First-principles data

RuPoSe (Pca2_1) by optB86b-vdW => mean atomic volume 21.2 A^3/atom
ZrRu2Si (Fm-3m) by HSE => computed min. direct gap 1.01 eV
SnBrF (P2_12_12_1), (001) surface plane by r²SCAN => ionization potential (IP) 6.59 eV
KAuBiBr (C2/m) by optB86b-vdW => mean atomic volume 32.1 A^3/atom
PtSiS (P213), temperature: 300, doping: 20 by r²SCAN => complexity factor N_v*K* at an electron doping level of 10²⁰ cm⁻³ and T = 300 K 7.3, peak σS² along the most favorable axis relative to σS² along the least favorable axis at equal n-type doping (300 K) 1.0, Fermi surface complexity factor at 300 K for a hole concentration of 10²⁰ cm⁻³ 8.3, ratio of the maximum p-type power factor along the best axis to the worst-axis power factor at the same carrier concentration and 300 K 1.0
TlKTe (Pnma) by r2SCAN+rVV10 => K_0 15 GPa
Hf5Si3B (P6_3/mcm) by GGA-PBEsol => formation energy from the elements -0.84 eV/atom
NaAlC2N4 (Pnma) by r2SCAN+rVV10 => mean atomic volume 12.4 A^3/atom
Bi2VTe4 (R-3m) by r2SCAN+rVV10 => formation energy from the elements -0.33 eV/atom
Ir2Te5 (P-1) by r2SCAN+rVV10 => modulus of elasticity in shear 56 GPa, tensile modulus 137 GPa
TlKSe (P2_1/m) by r2SCAN+rVV10 => modulus of elasticity in shear 8 GPa, tensile modulus 22 GPa
Th6Y3N8 (P-31m) by r²SCAN => modulus of elasticity in shear 86 GPa, tensile modulus 216 GPa
HfPr2As2F4 (P-3m1) by r²SCAN => crystal density 7.33 g/cm³, decomposition energy ΔE_d (compound minus competing phases) 27 meV per atom
In2MgTe2Se2 (C2), wavelength: 430, thickness: 400, diameter: 20, bias: 0.8, gap: HSE06, bands: semilocal by AMSET (on r2SCAN's bands) => electron mobility (μ_e) in the PD 210.7 cm2/V·s, μ_h (photodiode) 53.8 cm2/V·s
InAgSi2As4 (I-4) by r²SCAN => mean atomic volume 23.5 A^3/atom
CuSeCl5 (C2), temperature: 300, bands: hse06, carriers: electrons, doping: 19 by r2SCAN's bands fitted to HSE06's (with spin-orbit coupling) => band gap used in the calculation (HSE06 with spin-orbit coupling) 1.18 eV